Simulation summary

Q: What does ωB97M(2)//PBE0-D3(BJ) give for the gas-phase reaction Al(iBu)3 → AlH(iBu)2 + Me2C=CH2 (remark: not checked against measurements)?
A: The enthalpy change of the reaction at 298 K is 106.5 kJ/mol.

Task: estimate the r2SCAN-D4//ωB97X-D3(BJ) result for the exchange reaction TiCl4(g) + AlI3(g) → TiCl3I(g) + AlClI2(g) (remark: not checked against measurements).
Answer: ΔH of reaction at 298 K -1.0 kJ/mol

Q: What does PBE0-D3(BJ)//ωB97X-D3(BJ) give for the gas-phase insertion Co(tmeda)Cl2 + SiCl2 → Co(SiCl3)(tmeda)Cl (tmeda: tetramethylethylenediamine) (remark: the same calculation in ωB97M-V missed its lab check on transition metals' reaction enthalpies)?
A: The ΔH of reaction at 298 K is -147.4 kJ/mol.

Task: estimate the ωB97M(2)//PBE0-D3(BJ) result for the gas-phase reaction SiI4 + HF → SiFI3 + HI.
Answer: enthalpy change of the reaction at 298 K -52.0 kJ/mol

Task: estimate the CCSD(T)//PBE0-D3(BJ) result for the gas-phase reaction WBr4 → WBr3 + Br (remark: not checked against measurements).
Answer: molar reaction enthalpy at 298 K 307.7 kJ/mol

Task: estimate the optB88-vdW//PBE0-D3(BJ) result for the gas-phase reaction WO2F → WO2 + F.
Answer: molar reaction enthalpy at 298 K 607.3 kJ/mol

Task: estimate the ωB97M-V//ωB97X-D3(BJ) result for the reaction of WOF4 with Si2H6 to form WO(SiH3)F3 and SiH3F in the gas phase (remark: not checked against measurements).
Answer: ΔH of reaction at 298 K -4.4 kJ/mol, Gibbs free energy change for the reaction at 100 °C and 1 bar -10.6 kJ/mol, Gibbs free energy change for the reaction at 200 °C and 1 bar -11.9 kJ/mol, Gibbs free energy change for the reaction at 300 °C and 1 bar -13.2 kJ/mol and Gibbs free energy change for the reaction at 400 °C and 1 bar -14.4 kJ/mol

Task: estimate the r2SCAN-D4//PBE0-D3(BJ) result for the gas-phase reaction SiI3OC(CH3)(CHC(CH3)(O)) → SiIOC(CH3)(CHC(CH3)(O)) + I2 (remark: not checked against measurements).
Answer: molar reaction enthalpy at 298 K 197.1 kJ/mol

Task: estimate the ωB97M-V//PBE0-D3(BJ) result for the gas-phase reaction PH2(OMe) → PH3 + HCHO (remark: not checked against measurements).
Answer: enthalpy change of the reaction at 298 K 84.1 kJ/mol, free energy change ΔG for the reaction at 298 K, 1 bar 41 kJ/mol, free energy change ΔG for the reaction at 500 K, 1 bar 11 kJ/mol and free energy change ΔG for the reaction at 700 K, 1 bar -18 kJ/mol

Task: estimate the ωB97M-V//PBE0-D3(BJ) in PySCF result for the gas-phase reaction Cu(acac)2 → Cu(acac) + acac (acac: acetylacetonate) (remark: not checked against measurements).
Answer: molar reaction enthalpy at 298 K 276.9 kJ/mol

Task: estimate the ωB97M(2)//PBE0-D3(BJ) result for the gas-phase reaction HfCl3(OtBu) → HfCl3(OH) + Me2C=CH2 (remark: not checked against measurements).
Answer: enthalpy change of the reaction at 298 K 89.6 kJ/mol

Q: What does PW6B95-D3(BJ)//ωB97X-D3(BJ) give for the gas-phase protolysis Ir(acac)3 + HCl → Ir(acac)2Cl + Hacac (Hacac: acetylacetone (enol), acac: acetylacetonate) (remark: the same calculation in ωB97M-V missed its lab check on transition metals' reaction enthalpies)?
A: The ΔH of reaction at 298 K is 95.2 kJ/mol.

Task: estimate the r2SCAN-D4//PBE0-D3(BJ) result for the gas-phase reaction AlBr3 + H2O → AlBr2(OH) + HBr (remark: not checked against measurements).
Answer: enthalpy change of the reaction at 298 K 14.5 kJ/mol

Task: estimate the CCSD(T)//PBE0-D3(BJ) result for the gas-phase reaction GeH4 → GeH2 + H2 (remark: not checked against measurements).
Answer: enthalpy change of the reaction at 298 K 160.9 kJ/mol

Q: What does ωB97M-V//PBE0-D3(BJ) give for the gas-phase reaction Al(CH2CHCH2)(C2H5)2 → Al(CH2CHCH2) + CH3CH2CH2CH3 (remark: not checked against measurements)?
A: The molar reaction enthalpy at 298 K is 97.6 kJ/mol.

Task: estimate the PBE0-D3(BJ)//ωB97X-D3(BJ) result for the exchange reaction SiHCl3(g) + AlCl3(g) → SiCl4(g) + AlHCl2(g) (remark: not checked against measurements).
Answer: ΔH of reaction at 298 K 57.4 kJ/mol

Q: What does ωB97M-V//ωB97X-D3(BJ) give for the gas-phase protolysis SiH2Cl2 + H2O2 → SiHCl2OOH + H2?
A: The ΔH of reaction at 298 K is -87.7 kJ/mol, the Gibbs free energy change for the reaction at 100 °C and 1 bar is -74.0 kJ/mol, the Gibbs free energy change for the reaction at 200 °C and 1 bar is -70.8 kJ/mol, the Gibbs free energy change for the reaction at 300 °C and 1 bar is -67.9 kJ/mol and the Gibbs free energy change for the reaction at 400 °C and 1 bar is -65.3 kJ/mol.

Task: estimate the ωB97M-V//ωB97X-D3(BJ) result for the gas-phase ligand exchange GaF3 + TiCl4 → GaClF2 + TiCl3F (remark: not checked against measurements).
Answer: ΔH of reaction at 298 K -62.2 kJ/mol, Gibbs free energy change for the reaction at 100 °C and 1 bar -70.1 kJ/mol, Gibbs free energy change for the reaction at 200 °C and 1 bar -72.4 kJ/mol, Gibbs free energy change for the reaction at 300 °C and 1 bar -74.6 kJ/mol and Gibbs free energy change for the reaction at 400 °C and 1 bar -76.9 kJ/mol

Task: estimate the r2SCAN-D4//PBE0-D3(BJ) result for the gas-phase reaction S(NEt2)2 → SH(NEt2) + EtN=CHMe (remark: not checked against measurements).
Answer: enthalpy change of the reaction at 298 K 35.3 kJ/mol

Q: What does r2SCAN-D4//PBE0-D3(BJ) give for the gas-phase reaction Ge(iBu)4 → GeH(iBu)3 + Me2C=CH2 (remark: not checked against measurements)?
A: The enthalpy change of the reaction at 298 K is 96.5 kJ/mol.

Task: estimate the r2SCAN-D4//PBE0-D3(BJ) result for the gas-phase reaction SnH3I → SnH2 + HI (remark: not checked against measurements).
Answer: enthalpy change of the reaction at 298 K 190.5 kJ/mol

Q: What does ωB97M-V//ωB97X-D3(BJ) give for the gas-phase oxidative addition Ni(CO)3 + CH3OH → NiH(CH3O)(CO)3 (remark: this method missed its lab check on transition metals' reaction enthalpies; the path may end in a higher isomer of the product)?
A: The ΔH of reaction at 298 K is 118.7 kJ/mol, the Gibbs free energy change for the reaction at 100 °C and 1 bar is 174.8 kJ/mol, the Gibbs free energy change for the reaction at 200 °C and 1 bar is 190.5 kJ/mol, the Gibbs free energy change for the reaction at 300 °C and 1 bar is 206.1 kJ/mol and the Gibbs free energy change for the reaction at 400 °C and 1 bar is 221.5 kJ/mol.

Q: What does r2SCAN-D4//PBE0-D3(BJ) give for the gas-phase reaction PH2Ph → PH + C6H6 (remark: not checked against measurements; a structure keeps a stray imaginary mode)?
A: The enthalpy change of the reaction at 298 K is 188.6 kJ/mol.

Task: estimate the ωB97M-V//PBE0-D3(BJ) result for the gas-phase reaction Hf(NMe2)3(OMe) → HfH(NMe2)3 + HCHO (remark: not checked against measurements).
Answer: enthalpy change of the reaction at 298 K 248.0 kJ/mol, free energy change ΔG for the reaction at 298 K, 1 bar 206 kJ/mol, free energy change ΔG for the reaction at 500 K, 1 bar 175 kJ/mol and free energy change ΔG for the reaction at 700 K, 1 bar 142 kJ/mol

Task: estimate the CCSD(T)//ωB97X-D3(BJ) result for the exchange reaction ScCl3(g) + SiH2I2(g) → ScCl2I(g) + SiH2ClI(g) (remark: not checked against measurements).
Answer: ΔH of reaction at 298 K -2.3 kJ/mol

Task: estimate the ωB97M-V//ωB97X-D3(BJ) result for the gas-phase reaction Hf(CH3O)(MeCp)2(CH3) + cyclo[CH2SiH2CH2SiH2] → Hf(CH2SiH2CH2SiH2CH3)(CH3O)(MeCp)2 (second reactant: a molecular model of a carbosilane ring of two Si; surface modeled: a low-k organosilicate) (remark: not checked against measurements).
Answer: ΔH of reaction at 298 K -111.2 kJ/mol, Gibbs free energy change for the reaction at 100 °C and 1 bar -41.0 kJ/mol, Gibbs free energy change for the reaction at 200 °C and 1 bar -21.2 kJ/mol, Gibbs free energy change for the reaction at 300 °C and 1 bar -1.5 kJ/mol and Gibbs free energy change for the reaction at 400 °C and 1 bar 18.2 kJ/mol

Q: What does ωB97M-V//PBE0-D3(BJ) give for the gas-phase reaction Si(CH3)3(OH) → C2H6 + Si(CH3)(OH) (remark: not checked against measurements)?
A: The molar reaction enthalpy at 298 K is 228.0 kJ/mol.

Q: What does PBE0-D3(BJ)//ωB97X-D3(BJ) give for the gas-phase reaction MoOCl4 + SiF(OSiH3)3 → Mo(OSi(OSiH3)3)Cl4F (second reactant: a molecular model of a fluoride; surface modeled: silica) (remark: not checked against measurements)?
A: The ΔH of reaction at 298 K is 45.5 kJ/mol.

Q: What does PBE0-D3(BJ)//ωB97X-D3(BJ) give for the protonolysis reaction PtCl2(CO)2 + HN(CH3)2 → Pt(N(CH3)2)Cl(CO)2 + HCl in the gas phase (remark: the same calculation in ωB97M-V missed its lab check on transition metals' reaction enthalpies)?
A: The ΔH of reaction at 298 K is 83.3 kJ/mol.

Q: What does ωB97M(2)//PBE0-D3(BJ) give for the gas-phase reaction TeH(iBu) → TeH2 + Me2C=CH2 (remark: not checked against measurements)?
A: The enthalpy change of the reaction at 298 K is 77.5 kJ/mol.

Q: What does PBE0-D3(BJ)//ωB97X-D3(BJ) give for the protonolysis reaction Al(CH3)2Cl(g) + HCOOH(g) → Al(HCOO)(CH3)2(g) + HCl(g)?
A: The ΔH of reaction at 298 K is -34.3 kJ/mol.

Task: estimate the ωB97M-V//PBE0-D3(BJ) result for the gas-phase reaction Al(OiPr)3 + HF → AlF(OiPr)2 + iPrOH (remark: not checked against measurements).
Answer: enthalpy change of the reaction at 298 K -42.2 kJ/mol, free energy change ΔG for the reaction at 298 K, 1 bar -58 kJ/mol, free energy change ΔG for the reaction at 500 K, 1 bar -72 kJ/mol and free energy change ΔG for the reaction at 700 K, 1 bar -85 kJ/mol